DFT results

low-density a-InGaZnO4 (ρ = 4.75 g/cm³), Ga atom (neighbours O at 1.83, 1.85 and 1.92 Å; H at 1.61 Å; nearest metal In at 2.90 Å; 1.61 Å from the defect) at interstitial H (charge -1; as H on metal; nearest metals Ga at 1.6 Å, In at 2.2 Å, Zn at 3.5 Å, Zn at 3.8 Å and In at 4.0 Å)
functional: LAK on r2SCAN geometries
remark: such values missed their lab check; a learned potential made the glass; usually not the lowest form at this charge
nuclear quadrupole coupling constant C_Q of ⁷¹Ga: 13.9 MHz
asymmetry parameter of the nuclear quadrupole interaction: 0.72

reaction Mo((CH3)3CN)2(N(CH3)2)2(g) + 2/3 Si3H8(g) → MoSi2(s) + 2 CH3C(CH2)CH3(g) + 2 CH3NCH2(g) + 14/3 H2(g) + N2(g)
functional: ωB97M(2) with measured sublimation enthalpies and rev-vdW-DF2's formation energy of the solid
remark: the same calculation in ωB97M-V missed its lab check
ΔH_rxn(298 K): 0.58 eV

loss of one H atom from adsorbed CCCHCHCHCC to the Ru(10-15) surface, leaving CCCHCCHCC* and H*
functional: harmonic transition-state theory on RPBE//rev-vdW-DF2
log10 of the rate constant of the forward reaction in s⁻¹ at 200 °C: -2.3
log10 of the rate constant of the forward reaction in s⁻¹ at 300 °C: 0.4
log10 of the rate constant of the forward reaction in s⁻¹ at 400 °C: 2.3
log10 of the reverse rate constant in s⁻¹ at 300 °C, per site at unit coverages: 1.4

Cd on Sn's site in free-standing monolayer 1T-SnSe2
functional: HSE
remark: a charge is only barely stable; such values missed their lab check
(+/2+) double donor level above the valence band: 0.57 eV
(+/2+) double donor level below the conduction band: 0.95 eV
ε(+2/+1) vs. vacuum: -6.00 eV
(0/+) donor level above the valence band: 0.58 eV
(0/+) donor level below the conduction band: 0.94 eV
ε(+1/0) vs. vacuum: -6.00 eV

amorphous In-Zn oxide (In:Zn = 2:1), nearest metal to an H on metal at interstitial H (charge -1)
functional: HSE06 ΔSCF on r2SCAN geometries
remark: not checked against measurements; a learned potential made the glass; without the cell's charged background, about 0.2 eV higher per unit of positive charge; some sites aren't minima in HSE06; most sites probably have a lower form
ΔE_B(In 3d) relative to the In average in the defect-free film (mean of 4 sites where the atom is In): 0.00 eV
In 3d BE shift vs. the defect-free film's In mean (lowest of 4 In sites): -0.18 eV
XPS binding-energy shift of In 3d from the indium average in the defect-free film (highest value among 4 sites where the probed atom is In): 0.28 eV

4H-carborundum (P63mc, hexagonal), Cr_Si defect, 4H host, nearly Cs-symmetric S = 3/2 center at the silicon k site, net charge -1
functional: PBEsol on HSE06 geometries
total spin population on the C atoms: 0.12 electrons
total spin population on the Cr atoms: 2.53 electrons
total spin population on the Si atoms: 0.35 electrons

Ga-doped polar orthorhombic Hf0.5Zr0.5O2 (Pca2₁) with Ga on 6.25% of cation sites and charge-compensating vacancies on 1.56% of O sites, (001) thin film, in-plane biaxial strain -3%, one Hf15Zr15Ga2O63 quasirandom supercell, homogeneous ferroelectric switching along the polar/spacer layer-exchange path
functional: r2SCAN+rVV10
remark: not checked against measurements
energy barrier for polarization reversal: 57.0 meV per formula unit
ΔE between final and initial polarization states, E_final − E_initial, with dopants kept on their original sites: 32.3 meV per formula unit
spontaneous polarisation along c, taken as half the switched charge: 54.7 μC cm⁻²

hafnium diarsenide (Pnma, orthorhombic), DFT-r2SCAN optimised structure, b_0 < a_0 < c_0
functional: LAK + Boltzmann transport with a constant relaxation time
remark: the same calculation in r2SCAN missed its lab check on Hall coefficients for a constant mean free path; a component's sign depends on the scattering that is assumed; so anisotropic that a polycrystal's value can lie far from the mean
ordinary R_H at 295 K (H ∥ a, low-field limit, negative if electron-like): 77.9 ×10⁻¹⁰ m³/C
low-field Hall coefficient R_0 for H ∥ b at T = 295 K: -3.26 ×10⁻¹⁰ m³/C
weak-field ordinary Hall constant at 295 K for a c-axis field (positive if hole-like): 37.3 ×10⁻¹⁰ m³/C
direction-averaged initial slope dρ_H/dB of the ordinary Hall resistivity at 295 K (negative if electron-like): 37.3 ×10⁻¹⁰ m³/C

nickel monoaluminide (Pm-3m, cubic), N_i defect, other low-energy N position, 2 Al + 4 Ni coordination, distance to nearest ideal Al site 1.43 Å
functional: r²SCAN
remark: not checked against measurements
ZPE-uncorrected site energy measured from the r2SCAN-preferred nitrogen site (coordination of 2 Ni and 4 Al): 0.10 eV

the Σ25 (430)[001] symmetric tilt grain boundary in diamond-cubic C
functional: GGA-PBEsol
remark: not checked against measurements
interfacial energy of the grain boundary: 3.624 J/m^2

amorphous HfO2 surface bearing 6.7 OH groups per nm², reaction O-H* + HfCp2Me2 → O-Hf(C5H5)2Me* + CH4 (HfCp2Me2 = bis(cyclopentadienyl)dimethylhafnium) at a full inhibitor layer of trimethoxy(propyl)silane (bound by Si(nPr)(OMe)3 + H* → SiC5H13O2* + CH4O; 2.5 per nm²), less one molecule per cell,, in-plane cell area 1.19 nm², pressure of the gas 10 Pa
functional: transition-state theory on optB88-vdW//r2SCAN+rVV10
remark: not checked against measurements; one patch of a glass that a learned potential made; with estimated vibrations
Arrhenius activation energy of the surface reaction starting from the adsorbed state at 250 °C: 1.33 eV
common logarithm of the forward reaction rate coefficient (per second, from the adsorbed state) at 250 °C: -1.3
log10(k_rev/s⁻¹) at 250 °C: -9.0
log10 of the reactive sticking probability at 250 °C: -7.9

amorphous Al2O3 with 7.2 OH per nm², Mo(CO)6 adsorbed on a full inhibitor layer of (dimethylamino)trimethylsilane (bound by SiMe3(NMe2) + H* → SiC3H9* + C2H7N; 2.7 per nm²), less one molecule per cell,, 1.11 nm² cell
functional: transition-state theory on ωB97M-V//r2SCAN+rVV10
remark: not checked against measurements; one patch of a glass that a learned potential made; the slab has a lower form; with estimated vibrations
Arrhenius desorption activation energy of the intact molecule at 250 °C: 0.64 eV
log10 of the molecular desorption rate constant in s⁻¹ at 150 °C: 8.8
log10 of the molecular desorption rate constant in s⁻¹ at 250 °C: 10.3
log10 of the molecular desorption rate constant in s⁻¹ at 350 °C: 11.2

Ti substituting for Si at the Σ11 (113)[1-10] symmetric tilt grain boundary in fluorite CoSi2, one solute atom per 0.94 nm²
functional: RPBE
remark: not checked against measurements
E_seg at the most stable segregation site, relative to a substitutional site in bulk CoSi2 (negative if bound): -0.51 eV

free pair of neutral hydrogen and lanthanum atoms, lowest-energy electronic solution found, vs. two non-interacting atoms
functional: scalar-relativistic CCSD(T)
remark: not checked against measurements
potential energy of interaction with the atoms 0.8 Å apart: 34.11 eV
potential energy of interaction with the atoms 0.9 Å apart: 21.09 eV
potential energy of interaction with the atoms 1 Å apart: 12.88 eV
potential energy of interaction with the atoms 1.1 Å apart: 7.591 eV
potential energy of interaction with the atoms 1.2 Å apart: 4.098 eV
potential energy of interaction with the atoms 1.3 Å apart: 1.727 eV

the gas-phase reaction Si(OMe)4 → SiH(OMe)3 + HCHO
functional: r2SCAN-D4//PBE0-D3(BJ)
remark: not checked against measurements
ΔH(298 K) of reaction: 212.8 kJ mol⁻¹

SiH2(NEt2)2 adsorbed on bare AlN(10-10), coverage 0.59 × 10¹⁴ cm⁻², molecular state
functional: ωB97M-V//r2SCAN+rVV10
remark: not checked against measurements; partly dissociated, with a bond stretched by over 18%
adsorption energy, negative when adsorption is favourable: -4.74 eV